One N2 molecule in amorphous Si:H at 10 at.% H concentration (cell composition H₁₂Si₁₀₈) (at one cell's lowest site, centred 2.48 Å from the nearest atom of the undisturbed glass, closest contact N to H 2.52 Å, at rest) was studied in r2SCAN+rVV10 (remark: a learned potential made the glass; for the intact gas, which may also react with the glass), where its highest harmonic frequency of the guest (host atoms fixed) equals 2470 cm⁻¹, its ω_harm of the guest (2nd highest mode, fixed host) equals 130 cm⁻¹, its ω_harm of the guest (3rd highest mode, fixed host) equals 120 cm⁻¹, its 4th highest harmonic eigenfrequency of the guest with the glass immobilised equals 90 cm⁻¹, its 5th highest harmonic eigenfrequency of the guest with the glass immobilised equals 80 cm⁻¹ and its 6th highest harmonic eigenfrequency of the guest with the glass immobilised equals 70 cm⁻¹. An O atom (bonded to 1 In and 2 Ga; 1.74 Å from the defect) at interstitial H (charge -1; as a hydroxyl; nearest metals Ga at 2.3 Å, Ga at 2.6 Å, Ga at 2.7 Å, In at 2.8 Å and Ga at 3.1 Å) in amorphous oxide of In and Ga in the atomic ratio 1:2 was studied in HSE06 on r2SCAN geometries (remark: such values missed their lab check; a learned potential made the glass; metals trap two of the electrons, and in HSE06 such forms are almost never as stable as charge +1; includes a lasting rearrangement of the glass), where its ¹⁷O quadrupolar coupling constant C_Q equals 4.52 MHz. Within HSE06 on r2SCAN geometries, an O atom (bonded to 2 In and 2 Zn; 3.90 Å from the defect) at interstitial H (charge +1; as a hydroxyl; nearest metals Zn at 2.3 Å, Zn at 2.4 Å, Zn at 2.4 Å, In at 2.5 Å and Ga at 3.0 Å) in amorphous 4:2:3 indium-gallium-zinc oxide (remark: such values missed their lab check; a learned potential made the glass) is found to have a ¹⁷O quadrupolar coupling constant C_Q of 3.55 MHz. gaseous MoF3 (name: molybdenum trifluoride) was studied in r2SCAN-D4//ωB97X-D3(BJ) (remark: not checked against measurements), where its vertical IP equals 9.66 eV, its adiabatic ionisation energy equals 9.31 eV and its electron affinity at the fixed neutral geometry equals 0.91 eV.